DFT results

gaseous IrCp(PF3), name: (cyclopentadienyl)(trifluorophosphine)iridium by ωB97M-V//ωB97X-D3(BJ) (remark: the singlet is spin-contaminated, so the true gap may differ much; a ground state's spin is unsure) => singlet–triplet electronic energy gap (ES − ET) 0.12 eV
bixbyite In₂O₃, N at the O position, ground-state structure at each charge state q by DFT (r2SCAN) (remark: not checked against measurements) => relaxation volume in charge state 0 2.4 Å³
H-passivated Ge(110), reaction SiH2Cl2(g) + H* → SiHCl2* + H2(g) (exchange with a surface group; the two bonds swap partners) at a surface Ge atom, 1.36 nm² surface cell by ωB97M-V//r²SCAN+rVV10 (remark: not checked against measurements) => adsorption energy prior to reaction, negative for binding -0.28 eV, net reaction energy including product desorption, from separated reactants to separated products -0.33 eV, E_rxn with the gaseous product still adsorbed, relative to the separated reactants -0.38 eV, energy of desorption of the gaseous product 0.05 eV
wurtzite Zn0.67Mg0.33O with Zr on 4.17% of the cation sites and compensating vacancies on 4.17% of the cation sites, stress-free, one quasi-random Zn28Mg16Zr2O48 cell by r²SCAN+rVV10 => volume/cation 23.42 Å³, c/a axial ratio 1.516, average internal cell parameter u, in units of c 0.4096